| Compound | Symmetry | System | experiment | Functional | Remark | Result |
|---|---|---|---|---|---|---|
| ZrSrN2 | R-3m, #166 | neutral zirconium-on-strontium antisite (Zr_Sr), relative to the pure elements, supercell of 52 atoms | - | WC | doubtful: it includes the strain energy of another functional's geometry | formation energy -1.2 eV |
| LuPO4 | I41/a, #88 | barium dopant on a lutetium site (Ba_Lu), 1 of 4 replaced | undoped LuPO4 (I41/amd): band gap = 8.3 eV | HISS | - | theoretical widest gap near the Fermi level 4.714 eV; theoretical gap between filled and empty levels 2.880 eV; net spin moment of the cell 1 μB; largest spin moment on one atom 0.399 μB |
| Bi2Ca2SrBaS | Fmm2, #42 | - | - | HSE | - | density 5.081 g/cm³; mean distance to the nearest neighbour 3.009 Å; mean distance from Sr to its nearest neighbour 2.989 Å; mean distance from Ba to its nearest neighbour 3.193 Å |
| BPSe4 | I-4, #82 | - | - | HSE | - | theoretical widest gap near the Fermi level 2.038 eV; theoretical gap between filled and empty levels 2.038 eV |
| La5Si2Te | Fmmm, #69 | - | - | HISS+SOC | - | density of states within about 0.4 eV of the Fermi level 0.965 states/eV per atom |
| Ga4PAs3 | P-4m2, #115 | germanium dopant on a phosphorus site (Ge_P), 1 of 4 replaced | - | r²SCAN | - | substitution energy 1.6 eV |
| MnRhCoZn | F-43m | - | - | GAM | - | net magnetic moment 1.3 μB per atom |
| CoRh2Fe | I-4m2, #119 | - | - | BLYP | - | net magnetic moment 1.1 μB per atom |
| Ni10TiTa | C2/m, #12 | - | - | EAM (force field) | - | bulk modulus 179 GPa |
| Sc2NiAl4Si2 | - | (001) film, about 9 Å thick (on the ordered crystal's own axes), with Lu for the outermost Sc | - | LDA | - | density of states within about 0.2 eV of the Fermi level 0.552 states/eV per atom |
| AuPd5As | P4/mmm, #123 | neutral palladium vacancy (V_Pd) (11-fold site), relative to the pure elements, supercell of 28 atoms | - | r²SCAN | - | formation energy 1.1 eV |
| CuMn3O4 | Fmmm, #69 | - | - | rMS-RPBEl | doubtful: it includes the strain energy of another functional's geometry | formation energy -1.2 eV per atom |